MgSbF6 (R-3) by r²SCAN → ΔH_f -2.9 eV/atom
Ag2SnTe2 (C2/c) by r2SCAN+rVV10 → electron effective mass m_n* (density of states) 0.48 m0, 300 K effective density of conduction-band states N_C 8.3e+18 cm^-3, energy of the next conduction band above the lowest one 0.19 eV, m_h* 0.15 m0, valence band DOS mass 0.48 m0, effective density of states in the valence band at 300 K 8.4e+18 cm^-3
LaSi3Sr (Cmcm) by r²SCAN → plasma energy ħω_p 3.00 eV, root mean square (RMS) electron velocity on the Fermi surface 4.17 ×10⁵ m/s, interconnect figure of merit ρλ 24.4 ×10⁻¹⁶ Ω m², minimum plasma frequency 1.99 eV, maximum plasma frequency 4.03 eV, best-axis ρλ 14.3 ×10⁻¹⁶ Ω m²
Ba3ClInSe4 (I4/mcm) by r2SCAN+rVV10 → ΔH_f -2.1 eV/atom
AgBaGeMg2 (I4mm) by r²SCAN → avg. Bader charge (Ba) 1.23 e, avg. Bader charge (Mg) 1.39 e, avg. Bader charge (Ag) -1.72 e, avg. Bader charge (Ge) -2.28 e
Au3PSr2 (Pmm2) by r²SCAN → volume-normalised absorption cross-section of a small spherical particle in water over 400–700 nm 16 μm²/μm³, volume-normalised absorption cross-section of a small spherical particle in water over 700–1350 nm 8.3 μm²/μm³
ordered Ac2Se0.5S2.5 (Immm) by r2SCAN with spin–orbit coupling → valence-band spin splitting Δ_v 0.00 meV, valence-band spin-splitting strength α_v 0.00 eV Å, conduction band spin-splitting energy 0.00 meV, conduction-band spin-splitting constant α 0.00 eV Å
Pb2Rh (I4/mcm) by r²SCAN → lightness (L*) 82, a* value 1, colour coordinate b* 2, colour coordinate C* (CIELAB) 2
MoRh2Zr3 (P-3m1) by r²SCAN → density of states at the Fermi energy 0.56 per eV per atom
Ag2BaCrS4 (I222) by r²SCAN → bulk modulus B_0 43 GPa
Cl2CsN2O6 (P-1) by r²SCAN → avg. Bader charge (Cs) 0.94 e, avg. Bader charge (N) 0.92 e, avg. Bader charge (Cl) 0.02 e, avg. Bader charge (O) -0.47 e
CuF8Tl2 (C2/m) by r²SCAN → b-axis electron effective mass 0.41 m0, m_e* at 18° from a 0.43 m0, m_e* (18° from c*) 0.47 m0